Simulation summary

According to PBEsol ΔSCF on r²SCAN+rVV10 geometries, a Cl atom (in Cl2Si; bonded to Si, and to Ru of the surface) of reacted SiHCl3 (split into Cl2Si (on Ru), H (on Ru) and Cl (on Ru)) on bare Ru(0001) (coverage 0.99 per nm²) (remark: its lab check passed, but had no case like this; other products may be lower) has a Cl 2p3/2 binding energy (referenced to the Fermi level, calibrated to one measured line) of 198.81 eV.
According to optB88-vdW//rev-vdW-DF2, the Si-terminated TiSi(210) slab (bulk axes b < c < a) with adsorbed cyclic CH₂CH₂CH₂CH₂CHCH (remark: the same calculation in rev-vdW-DF2 missed its lab check) has an adsorption energy (negative values indicate binding) of -0.90 eV and an energy of formation from CH₄(g) and H₂(g) of 4.31 eV.
At the rev-vdW-DF2 level, the (103) face of Al₃Ta in I4/mmm (outer planes as cut: Al/Ta/Al/Al at depths of 0.0/0.6/1.1/1.7 Å, axes: 3.8 × 3.8 × 8.6 Å) (remark: not checked against measurements) shows a surface energy (at mid-range chemical potentials) of 2.71 J m-2, a surface energy (Al-poor limit) of 2.66 J m-2 and a surface energy (Al-rich limit) of 2.77 J m-2.
According to DFT (LDA), wz-AlN with a cation-site Nd concentration of 16.7% (stress-free, one Al₄₀Nd₈N₄₈ SQS, homogeneous ferroelectric reversal along the path through the layered-hexagonal nonpolar reference) (remark: not checked against measurements) has a ferroelectric switching barrier of 255.7 meV per formula unit, an energy difference between the reversed and initial states at fixed dopant positions of 10.1 meV per formula unit and a ½ΔP on switching, c-axis component of 122.7 μC/cm2.
At the DFT-HSE06 level, a Si–H defect pair (Si_Hf–Hᵢ) in monoclinic HfO₂ in P2₁/c (charge 0, spin 1/2, about C1 symmetry, nucleus: O with 1 Si at 1.64 Å and 2 Hf at 2.11 to 2.21 Å, 1.64 Å from the atom with the most spin) (remark: this charge is never the stable one) shows a principal component of A(¹⁷O) with the smallest absolute value of -35.1 MHz, a ¹⁷O principal hyperfine coupling constant (middle by magnitude) of -36.2 MHz, an oxygen-17 hyperfine interaction tensor eigenvalue farthest from zero of -61.3 MHz and a core contribution to the ¹⁷O Fermi contact term of 5.80 MHz.
According to RPBE//rev-vdW-DF2, adsorbed H₂ on Rh(111) with preadsorbed CO at 9.9 per nm² (cell cross-section 1.01 nm^2) (remark: the same calculation in rev-vdW-DF2 missed its lab check on clean surfaces; it may split as it lands) has a change in adsorption energy relative to the clean surface (positive = weaker binding) of 0.54 eV.
According to HSE06 on r²SCAN geometries, a Ga atom (bonded to 4 O; 3.46 Å from the defect) at an O vacancy holding two H (charge 0; as two H on metals; the missing O was bonded to 3 Ga; nearest metals Ga at 1.7 Å, Ga at 1.9 Å, Ga at 2.1 Å, Ga at 2.9 Å and Ga at 3.2 Å) in Ga₂O₃ (amorphous) (remark: such values missed their lab check; a learned potential made the glass) has a ⁷¹Ga QCC (C_Q) of -17.9 MHz.
At the RPBE on rescaled rev-vdW-DF2 geometries level, substitutional Zn on one Si site 3.2 Å below the Si-terminated Mo₃Si(110) surface (remark: the same calculation in rev-vdW-DF2 missed its lab check on pure metals) shows a Zn_Si defect formation energy with chemical potentials from solid Zn and solid Si of 1.16 eV.
At the ωB97M-V//ωB97X-D3(BJ) level, gaseous Ta(SiMe3)Cl4 (name: tetrachloro(trimethylsilyl)tantalum) (remark: not checked against measurements) shows an ionization energy without geometry relaxation of 8.99 eV, an adiabatic IP (cation undergoes rearrangement) of 7.07 eV, a vertical electron affinity (VEA) of 1.89 eV, an electron affinity (adiabatic) of 2.33 eV and a vertical detachment energy of the anion of 2.72 eV.
According to scalar-relativistic r²SCAN, the isolated neutral P–Pb diatomic system (lowest-lying electronic state obtained) has an energy spacing of the two most stable electronic configurations identified at an interatomic distance of 0.3 Å of 0.25 eV, an energy spacing of the two most stable electronic configurations identified at an interatomic distance of 0.35 Å of 0.70 eV, an energy spacing of the two most stable electronic configurations identified at an interatomic distance of 0.4 Å of 0.84 eV, an energy spacing of the two most stable electronic configurations identified at an interatomic distance of 0.45 Å of 0.04 eV, an energy spacing of the two most stable electronic configurations identified at an interatomic distance of 0.5 Å of 0.01 eV and an energy spacing of the two most stable electronic configurations identified at an interatomic distance of 0.6 Å of 0.70 eV.
According to r²SCAN-D4/SMD//B3LYP-D4, the aqueous HF etch step on SiN_x (cage cluster Si₄(NH)₆, Si-N bond broken at corner SiH-NH, other corners H-passivated) (explicit solvation by 3 further H2O, 1 mol dm⁻³ etchant, by an associative mechanism) (remark: this method missed its lab check; ωB97M-V's Si-N barriers are far below those from measured etch rates) has a Δ‡G at 25 °C (greatest increase from the reactants or any preceding local minimum) of 18.3 kJ/mol and a log10(k_Eyring/s⁻¹) per bond at 25 °C with 1 mol/L etchant of 9.6.
At the DFT-r2SCAN level, an O atom (bonded to 1 Ga and 3 Zn; 3.43 Å from the defect) at an O vacancy holding one H (charge -1; as H on metal; the missing O was bonded to 4 Zn; nearest metals Zn at 1.5 Å, Zn at 1.7 Å, In at 2.1 Å, Zn at 2.7 Å and Zn at 3.3 Å) in In-Ga-Zn oxide (amorphous, 1:1:4 metal atomic ratio) (remark: not checked against measurements; a learned potential made the glass; it may ionize in a larger cell; metals trap two of the electrons, and in HSE06 such forms are almost never as stable as charge +1; without the cell's charged background, about 0.2 eV higher per unit of positive charge; with the core hole its sign may differ) shows an O 1s XPS binding energy shift (initial-state approximation) referenced to the mean of all O sites in the defect-free film of 0.40 eV and an O 1s binding energy shift without final-state effects, relative to the same atom in the absence of the defect of 0.06 eV.
At the rev-vdW-DF2 level, MoO2(CH3)Br adsorbed on Mo(111) shows a net charge of the adsorbed species by Bader analysis of -2.16 e, an adsorption-induced work function change at a coverage of one adsorbate per 1.2 nm² of 0.14 eV and a highest harmonic wavenumber of the adsorbate of 2825 cm^-1.
At the RPBE//r²SCAN+rVV10 level, the reaction O-AlMeCl* + H2O → O-AlCl(OH)* + CH4 (co-reactant's ligand exchange; following O-H* + AlMe2Cl → O-AlMeCl* + CH4; the grafted Al is bonded to one O and two OH of the surface) on hydroxylated α-Al2O3(0001), with 15.3 bridging OH per nm² (1.37 nm² cell) (remark: not checked against measurements) shows an adsorption energy before reaction (negative if bound) of -0.24 eV, an E_rxn (separated products vs. separated reactants) of -1.78 eV, a reaction energy from separated reactants to adsorbed products, before desorption of -1.70 eV and a desorption energy E_des (gaseous product) of -0.08 eV.
According to r²SCAN+rVV10, bis(ethylbenzene)molybdenum adsorbed on a full inhibitor layer of bis(dimethylamino)dimethylsilane (bound by SiMe2(NMe2)2 → SiC4H12N* + C2H6N*; 1.3 per nm²) on clean (110) facet of W (simulation cell cross-section 1.48 nm²) (remark: not checked against measurements; a structure isn't fully relaxed) has an energy of molecular adsorption, with negative values meaning bound of -0.82 eV.
At the B2GP-PLYP-D3(BJ)//ωB97X-D3(BJ) level, gaseous SbH2F (name: fluorodihydridoantimony) (remark: not checked against measurements) shows an ionization energy without geometry relaxation of 10.27 eV, an adiabatic IP (cation undergoes rearrangement) of 9.27 eV, an electron affinity (adiabatic) of 0.31 eV and a vertical detachment energy of the anion of 1.81 eV.
At the HSEsol level, In on Sn's site in rutile SnO2 in P42/mnm (in its lowest form at each charge) (remark: not checked against measurements) shows an E(+1/0) - E_VBM of 0.19 eV, a ∂(ε(+1/0) − E_VBM)/∂P of -6 meV/GPa and a pressure dependence of the (+1/0) level depth below E_C, d(E_C − E_T)/dP of 59 meV/GPa.
At the optB88-vdW on rev-vdW-DF2 geometries level, an ordered monolayer of the carboxylic acid C19H38O2 (R-COOH → RCOO* + ½ H2, R = octadecyl) on bare Au(111) (5.49 molecules per nm², 2 per cell) (remark: this kind of calculation missed its lab check; such changes were mostly too negative; noisy by about 0.05 eV; without the herringbone reconstruction) shows a change in work function after coating (Δφ) of -0.96 eV.
According to collision theory for hard spheres 5 Å across, the gas-phase oxidative addition RhCp(CO) + HCl → RhHCpCl(CO) (remark: not checked against measurements; no saddle was found, and the real rate may be far lower; may be far slower at low pressure) has a log10 k_∞ at 100 °C (upper limit, k_∞ in cm³ molecule⁻¹ s⁻¹) of -9.4, a log10 k_∞ at 200 °C (upper limit, k_∞ in cm³ molecule⁻¹ s⁻¹) of -9.3, a log10 k_∞ at 300 °C (upper limit, k_∞ in cm³ molecule⁻¹ s⁻¹) of -9.3 and a log10 k_∞ at 400 °C (upper limit, k_∞ in cm³ molecule⁻¹ s⁻¹) of -9.3.
According to ωB97M-V//PBE0-D3(BJ), the gas-phase reaction SnI4 + HF → SnFI3 + HI (remark: not checked against measurements; the barrier from the reactants' complex may be much higher) has a Δ‡H (one step, 298 K, from separated reactants) of 87.5 kJ/mol, a Gibbs free energy of activation at 298 K and 1 bar (one step, relative to separated reactants) of 125 kJ/mol, a Gibbs free energy of activation at 500 K and 1 bar (one step, relative to separated reactants) of 151 kJ/mol and a Gibbs free energy of activation at 700 K and 1 bar (one step, relative to separated reactants) of 178 kJ/mol.
According to rev-vdW-DF2, HfCl₄ on Si-terminated HfSi(210) (b < c < a setting) (remark: this method missed its lab check on binding energies) has a ΔG_ads (harmonic approximation, 200 °C, 10 Pa) of -1.31 eV, a ΔG_ads (harmonic approximation, 300 °C, 10 Pa) of -1.04 eV and a ΔG_ads (harmonic approximation, 400 °C, 10 Pa) of -0.77 eV.
At the ωB97M-V/C-PCM//B3LYP-D4 level, Zr–O bond cleavage in Zr(OH)₃-OZr(OH)₃ (a cluster model of ZrO₂) by HF together with H₃O⁺ in aqueous solution (1 M pre-complexed etchant, +3 explicit H2O, new metal-ligand bond forms first) (remark: this method missed its lab check; the metal has fewer neighbors than in many solids, so may react far more easily than its film; the metal may hold too few waters; ωB97M-V's barriers on metals are below measured ones; forms with a further bridge, which can be much lower, were left out) shows a Δ‡G at 25 °C (greatest increase from the reactants or any preceding local minimum) of 59.0 kJ/mol and a log10(k_Eyring/s⁻¹) per bond at 25 °C with 1 mol/L pre-associated etchant of 2.5.
According to DFT-r2SCAN, hydrogen interstitial defect in amorphous In-Ga-Zn oxide of metal composition In:Ga:Zn = 10:1:1 (q = +1, hydroxyl site: O coordinated by Zn (2.13 Å), In (2.20 Å), In (2.28 Å), next O 1.62 Å away from H) (remark: a learned potential made the glass; this method's wavenumbers just missed their lab check) has a ν_O-H (harmonic) of 2950 cm^-1, an interatomic distance of the O–H bond of 1.003 Å and a Bader charge of H of 0.61 e.
According to r²SCAN+rVV10, a surface N atom (bonded to 3 Al, and to Al of the adsorbate; level with the adsorbate-free surface's top heavy atom; one of 2 alike) beside reacted AlCl3 (split into AlCl2 (on Al and N) and Cl (on Al)) on pristine AlN (101̄0) facet (surface coverage 1.08 nm⁻²) (remark: other products may be lower) has a shortest N–Al bond length of 1.88 Å, a maximum bond distance r_max(N–Al) of 1.91 Å and a nitrogen–aluminum bond distance to the adsorbate of 1.89 Å.
At the HSE06 on r²SCAN+rVV10 geometries level, Ba₃Zr₂O₇ in I4/mmm (remark: functionals give different space groups) shows a calculated band-gap energy of 4.72 eV.
According to RPBE//rev-vdW-DF2, surface decomposition of RuH₂(PF₃)* to RuH(PF₃)* + H* on the Al termination of RuAl(100) (remark: this method puts whole depositions too far uphill) has a reaction energy with each species adsorbed separately of 0.75 eV.
At the HSE06 on r²SCAN+rVV10 geometries level, the 180° wall between polar domains on the (213̄0) plane of wurtzite GaN (at +4% biaxial strain transverse to the polar axis, IDB* domain wall, kink-to-kink distance 2½ cells, step carried by the kinks already present) (remark: not checked against measurements; small changes of the gap are unreliable) shows a calculated band-gap energy (of a single domain, on the supercell's k-mesh) of 2.65 eV, a calculated band-gap energy (with the walls, on the supercell's k-mesh) of 2.63 eV, a VBM position relative to the single-domain VBM of 0.03 eV and a ΔE_c relative to a single domain of 0.00 eV.
According to B2GP-PLYP-D3(BJ)//ωB97X-D3(BJ), gaseous ScCl2 (name: scandium dichloride) (remark: not checked against measurements) has an ionization energy without geometry relaxation of 7.58 eV, an adiabatic ionization energy of 7.01 eV and an electron affinity (adiabatic) of 1.63 eV.
At the DFT-r2SCAN level, vacancy-mediated migration of Ag in TiB₂ in P6/mmm (Ti sublattice, paired with V_Ti, rich limits at the elemental references or the onset of spontaneous vacancy formation, other compounds not considered) (remark: this method missed its lab check; may not be converged with the cell's size; diffusion in real samples may be far faster) shows an E_a for diffusion, equilibrium c_v, Ti-rich of 10.26 eV and an E_a for diffusion, equilibrium c_v, B-rich of 6.90 eV.
According to r²SCAN-D4//ωB97X-D3(BJ), the gas-phase dissociative electron attachment e⁻ + HfCp2Me → HfCp2⁻ + CH3 (remark: not checked against measurements) has a thermochemical reaction threshold ΔE(0 K) of 2.62 eV.
At the rev-vdW-DF2 level, an ordered monolayer of the carboxylic acid C13H26O2 (R-COOH → RCOO* + H*, R = dodecyl, H* on a surface anion) on pristine m-ZrO₂(1̄11) (remark: this kind of calculation missed its lab check) shows a packing density with the lower energy per molecule (2.25 vs. 4.51) of 2.25 molecules/nm².
At the HSE06 on r²SCAN geometries level, an O atom (bonded to 3 In and 1 Zn at 1.93 to 2.45 Å) in amorphous InGaZnO4 of low density (5.24 g/cm³) (defect-free, quenched sample 1) (remark: such values missed their lab check; a learned potential made the glass) shows a ¹⁷O quadrupole coupling constant (C_Q) of 3.77 MHz.